Computed values

transition-state theory on ωB97M-V//r2SCAN+rVV10 predicts that HfCl4 adsorbed on a full inhibitor layer of aniline (bound by aniline → C6H6N* + H*; 1.7 per nm²), less one molecule per cell, on bare amorphous HfO₂ surface (1.19 nm² supercell) (remark: not checked against measurements; one patch of a glass that a learned potential made; the reference layer relaxed to a lower form; with estimated vibrations) has a Arrhenius activation energy of molecular desorption (250 °C) of 3.31 eV, a log10 of the rate constant of molecular desorption in s⁻¹ (150 °C) of -22.3, a log10 of the rate constant of molecular desorption in s⁻¹ (250 °C) of -14.8 and a log10 of the rate constant of molecular desorption in s⁻¹ (350 °C) of -9.7.

transition-state theory on optB88-vdW//r2SCAN+rVV10 predicts that the reaction Ru(EtCp)2 → C14H17Ru* + H* (by C-H scission, on the surface's metal atoms; Ru(EtCp)2 = bis(ethylcyclopentadienyl)ruthenium) at a full inhibitor layer of CF3C2H4SH (bound by CF3C2H4SH → C3H4SF3* + ½ H2; 5.6 per nm²) on bare TiN(100) slab (1.78 nm² supercell, gas pressure 10 Pa) (remark: not checked against measurements; from a constrained structure, not a true saddle; with estimated vibrations) has a Arrhenius activation energy of the reaction from the adsorbed state (250 °C) of 6.70 eV, a log10 of the rate constant of the reaction from the adsorbed state in s⁻¹ (250 °C) of -51.0 and a log10 of the reaction probability per collision (250 °C) of -61.3.